Calculated properties

| formula | case | theory | remark | nuclear quadrupole interaction constant C_Q(¹¹⁵In) [MHz] |
|---|---|---|---|---|
| low-density amorphous InGaZnO4 (4.75 g/cm³) | In atom (bonded to 5 O at 2.05 to 2.42 Å), no defects, quench #7 | LAK on r²SCAN geometries | such values missed their lab check, which had only other elements; a learned potential made the glass | 420 |